DFT results

Gd3NbO7 (gadolinium niobium oxide) (#62) by r2SCAN → average Bader volume of Gd 14.7 Å^3, average Bader volume of Nb 8.8 Å^3, average Bader volume of O 14.0 Å^3
C16H13BrN4O4S (#2) by r2SCAN+rVV10 → average Bader volume of C 9.9 Å^3, average Bader volume of H 6.2 Å^3, average Bader volume of O 17.5 Å^3, average Bader volume of N 11.7 Å^3, average Bader volume of S 5.5 Å^3, average Bader volume of Br 36.2 Å^3
Cu2Au2In intermetallic (#12) by r2SCAN → average Bader volume of Cu 12.4 Å^3, average Bader volume of Au 19.6 Å^3, average Bader volume of In 15.5 Å^3
C22H16N2O14 (#2) by r2SCAN+rVV10 → average Bader volume of C 8.5 Å^3, average Bader volume of H 4.0 Å^3, average Bader volume of O 16.3 Å^3, average Bader volume of N 9.2 Å^3
C15H10Cl3HgN3O (#2) by r2SCAN+rVV10 → average Bader volume of Hg 23.8 Å^3, average Bader volume of C 9.4 Å^3, average Bader volume of O 16.7 Å^3, average Bader volume of N 14.2 Å^3, average Bader volume of H 5.8 Å^3, average Bader volume of Cl 31.1 Å^3
Sr2YRh4Sn3 intermetallic (#115) by r2SCAN → average Bader volume of Sr 19.3 Å^3, average Bader volume of Y 16.1 Å^3, average Bader volume of Rh 25.4 Å^3, average Bader volume of Sn 24.0 Å^3
Cs3KAu2As2 (cesium potassium gold arsenide) (#6) by r2SCAN+rVV10 → average Bader volume of Cs 37.0 Å^3, average Bader volume of K 23.9 Å^3, average Bader volume of Au 31.7 Å^3, average Bader volume of As 37.1 Å^3
Ba2Ag3In4Ge (barium silver indium germanide) (#115) by r2SCAN → average Bader volume of Ba 28.4 Å^3, average Bader volume of Ag 26.3 Å^3, average Bader volume of In 26.3 Å^3, average Bader volume of Ge 27.0 Å^3
CdGeAsP (#9) by r2SCAN → average Bader volume of Cd 22.1 Å^3, average Bader volume of Ge 18.2 Å^3, average Bader volume of As 28.6 Å^3, average Bader volume of P 26.3 Å^3
BaTe3S6 (Cmc21) by r2SCAN+rVV10 → average Bader volume of Ba 27.1 Å^3, average Bader volume of Te 23.4 Å^3, average Bader volume of S 29.0 Å^3
Al(SO4)(OH) (C2/c) by r2SCAN → average Bader volume of Al 3.2 Å^3, average Bader volume of H 1.8 Å^3, average Bader volume of S 3.2 Å^3, average Bader volume of O 13.7 Å^3
La2CuZn3 intermetallic (#69) by r2SCAN → average Bader volume of La 23.4 Å^3, average Bader volume of Cu 21.1 Å^3, average Bader volume of Zn 21.6 Å^3
IrCl6F2 (#14) by r2SCAN+rVV10 → average Bader volume of Ir 13.2 Å^3, average Bader volume of Cl 24.6 Å^3, average Bader volume of F 15.9 Å^3
Sc6CP2Se3 (#12) by r2SCAN → average Bader volume of Sc 10.7 Å^3, average Bader volume of C 20.1 Å^3, average Bader volume of P 26.8 Å^3, average Bader volume of Se 28.4 Å^3
Rh2IrGe4 (C2/m) by r2SCAN → average Bader volume of Rh 17.6 Å^3, average Bader volume of Ir 20.0 Å^3, average Bader volume of Ge 16.5 Å^3
C6H3FeN2O5 (#15) by r2SCAN+rVV10 → average Bader volume of Fe 7.8 Å^3, average Bader volume of C 6.7 Å^3, average Bader volume of O 15.4 Å^3, average Bader volume of N 13.5 Å^3, average Bader volume of H 5.3 Å^3
Ag2Au3Zn8 intermetallic (#12) by r2SCAN → average Bader volume of Ag 17.8 Å^3, average Bader volume of Au 21.4 Å^3, average Bader volume of Zn 13.5 Å^3
lead(II) zirconate (#148) by r2SCAN+rVV10 → average Bader volume of Pb 24.7 Å^3, average Bader volume of Zr 10.1 Å^3, average Bader volume of O 15.6 Å^3
LiZnP3O9 (#19) by r2SCAN → average Bader volume of Li 3.0 Å^3, average Bader volume of Zn 8.6 Å^3, average Bader volume of P 2.8 Å^3, average Bader volume of O 14.8 Å^3
Nb5Ga3 intermetallic (#140) by r2SCAN → average Bader volume of Nb 16.5 Å^3, average Bader volume of Ga 17.4 Å^3
K4UO5 (P-1) by r2SCAN → average Bader volume of K 19.9 Å^3, average Bader volume of U 14.7 Å^3, average Bader volume of O 17.0 Å^3
Sr3USc2As6 (strontium uranium scandium arsenide) (#12) by r2SCAN+rVV10 → average Bader volume of Sr 19.3 Å^3, average Bader volume of U 20.1 Å^3, average Bader volume of Sc 11.7 Å^3, average Bader volume of As 34.2 Å^3
Mn2Pd8Pt intermetallic (#12) by r2SCAN → average Bader volume of Mn 10.9 Å^3, average Bader volume of Pd 15.6 Å^3, average Bader volume of Pt 17.2 Å^3
NaCrHf2F11 (sodium chromium hafnium fluoride) (#2) by r2SCAN+U → average Bader volume of Na 8.5 Å^3, average Bader volume of Cr 10.6 Å^3, average Bader volume of Hf 9.4 Å^3, average Bader volume of F 15.8 Å^3
Li2Cu2ZrSe4 (lithium copper zirconium selenide) (#12) by r2SCAN → average Bader volume of Li 4.1 Å^3, average Bader volume of Cu 13.6 Å^3, average Bader volume of Zr 13.4 Å^3, average Bader volume of Se 31.5 Å^3
Sr4PSe2Cl (#139) by r2SCAN+rVV10 → average Bader volume of Sr 19.8 Å^3, average Bader volume of P 43.0 Å^3, average Bader volume of Se 41.3 Å^3, average Bader volume of Cl 33.6 Å^3
CrFe3Al2 intermetallic (#65) by r2SCAN → average Bader volume of Cr 10.9 Å^3, average Bader volume of Fe 15.8 Å^3, average Bader volume of Al 7.2 Å^3
LiPdRhF6 (lithium palladium rhodium fluoride) (#163) by r2SCAN → average Bader volume of Li 2.8 Å^3, average Bader volume of Pd 14.8 Å^3, average Bader volume of Rh 11.8 Å^3, average Bader volume of F 12.7 Å^3
Sr2RuRhGe2 (P-4m2) by r2SCAN → average Bader volume of Sr 22.3 Å^3, average Bader volume of Ru 19.7 Å^3, average Bader volume of Rh 19.7 Å^3, average Bader volume of Ge 27.4 Å^3
NiAs-type IrSn by r2SCAN → average Bader volume of Ir 21.7 Å^3, average Bader volume of Sn 17.2 Å^3
Cu2Au4AlSb (copper gold aluminum antimonide) (#166) by r2SCAN → average Bader volume of Cu 11.9 Å^3, average Bader volume of Au 21.3 Å^3, average Bader volume of Al 6.1 Å^3, average Bader volume of Sb 22.1 Å^3
CuBrCl (#8) by r2SCAN+U+rVV10 → average Bader volume of Cu 11.6 Å^3, average Bader volume of Br 30.3 Å^3, average Bader volume of Cl 27.2 Å^3